First-principles data

A15 V$_{3}$Co, (1 1 0) slab, top layer a half-occupied layer of V, then V and Co | r2SCAN | tensile surface stress averaged over directions 2.2 N/m
Sc2O3 (Ia-3), Mo migration by the interstitial mechanism, bixbyite, charge +2, unpaired electrons: 2 | r2SCAN | migration barrier (in all three dimensions) 2.47 eV